Formula	Symmetry	Functional	Result	experimental value
stannite-type Ag₂S₄SnZn	-	DFT-r2SCAN	D_calc 4.78 g/cm³; energy relative to competing phases 20 meV atom⁻¹; E_coh per atom 3.27 eV atom⁻¹	Ag2S4SnZn (pirquitasite, I-4): density 4.822 g/cm³ (X-ray density, natural mineral)
Co₃Lu₂Ru	#194	DFT-r2SCAN	D_calc 11.34 g/cm³; energy relative to competing phases 14 meV atom⁻¹; E_coh per atom 5.11 eV atom⁻¹; DOS at the Fermi level 0.76 per eV per atom	-
ilmenite-type ZnSnO3	R-3	DFT-r2SCAN	D_calc 6.76 g/cm³; energy relative to competing phases 55 meV atom⁻¹; E_coh per atom 4.37 eV atom⁻¹	-
Se₄SiZn₂	#82	DFT-r2SCAN	D_calc 4.83 g/cm³; energy relative to competing phases 25 meV atom⁻¹; E_coh per atom 3.22 eV atom⁻¹	-
As₂Co₃O₈	#14	r2SCAN+U	D_calc 4.85 g/cm³; energy relative to competing phases 6 meV atom⁻¹	-
IrOs₃Sc₂	#194	DFT-r2SCAN	D_calc 14.28 g/cm³; energy relative to competing phases 45 meV atom⁻¹; E_coh per atom 7.13 eV atom⁻¹; DOS at the Fermi level 0.78 per eV per atom	-
Cu₂HgNd₂	#65	DFT-r2SCAN	D_calc 9.05 g/cm³; energy relative to competing phases 6 meV atom⁻¹; DOS at the Fermi level 0.80 per eV per atom	-
FeMn₅	#65	DFT-r2SCAN	D_calc 6.77 g/cm³; energy relative to competing phases 35 meV atom⁻¹; E_coh per atom 3.43 eV atom⁻¹; DOS at the Fermi level 0.50 per eV per atom	-
HfMoSb₄	#8	DFT-HSE06	D_calc 9.30 g/cm³; energy relative to competing phases -4 meV atom⁻¹	-
As₂In₂ORb₂	#194	r2SCAN+rVV10	D_calc 4.99 g/cm³; energy relative to competing phases 77 meV atom⁻¹; E_coh per atom 3.13 eV atom⁻¹	-
Pt₃Si₅Sr₂	#72	DFT-r2SCAN	D_calc 8.26 g/cm³; energy relative to competing phases -2 meV atom⁻¹; E_coh per atom 5.24 eV atom⁻¹; DOS at the Fermi level 0.28 per eV per atom	-
CaSbSc	#139	DFT-r2SCAN	D_calc 4.14 g/cm³; energy relative to competing phases -5 meV atom⁻¹; E_coh per atom 3.89 eV atom⁻¹; DOS at the Fermi level 0.48 per eV per atom	-
Co₂Si₂Zr	#139	revTPSS	D_calc 6.71 g/cm³; DOS at the Fermi level 0.43 per eV per atom	-
BaSrNiWO6	F-43m	r2SCAN+U	D_calc 7.32 g/cm³; energy relative to competing phases 11 meV atom⁻¹	-
Cd₂Ge₂PSb₃	#5	r2SCAN+rVV10	D_calc 5.56 g/cm³; energy relative to competing phases 62 meV atom⁻¹; E_coh per atom 2.85 eV atom⁻¹	-
Hf₂Si₂Zr	#26	DFT-r2SCAN	D_calc 9.20 g/cm³; energy relative to competing phases 1 meV atom⁻¹; E_coh per atom 6.43 eV atom⁻¹; DOS at the Fermi level 0.68 per eV per atom	-
B₄Fe₄Na	#86	DFT-r2SCAN	D_calc 5.17 g/cm³; energy relative to competing phases 181 meV atom⁻¹; E_coh per atom 5.00 eV atom⁻¹; DOS at the Fermi level 0.56 per eV per atom	-
MgP₂	#33	DFT-r2SCAN	D_calc 2.07 g/cm³; energy relative to competing phases 63 meV atom⁻¹; E_coh per atom 3.31 eV atom⁻¹	-
CrMoSe₄	#187	r2SCAN+rVV10	D_calc 6.23 g/cm³; energy relative to competing phases 79 meV atom⁻¹; E_coh per atom 4.07 eV atom⁻¹	-
Ni₂O₉V₄	#9	r2SCAN+U	D_calc 5.20 g/cm³; energy relative to competing phases 21 meV atom⁻¹	-
GeMg₂O₄	#227	DFT-r2SCAN	D_calc 4.39 g/cm³; energy relative to competing phases -18 meV atom⁻¹; E_coh per atom 5.23 eV atom⁻¹	density 4.389 g/cm³ (spinel, single crystal, 298 K)
TaTe₄	#124	r2SCAN+rVV10	D_calc 7.80 g/cm³; E_coh per atom 3.95 eV atom⁻¹; DOS at the Fermi level 0.276 per eV per atom	-
O₅TaW	#15	DFT-r2SCAN	D_calc 8.71 g/cm³; energy relative to competing phases 91 meV atom⁻¹; E_coh per atom 6.86 eV atom⁻¹	-
Y3FeAl3Si2	P-62m	DFT-r2SCAN	D_calc 4.44 g/cm³; energy relative to competing phases 6 meV atom⁻¹; E_coh per atom 4.78 eV atom⁻¹; DOS at the Fermi level 0.17 per eV per atom	-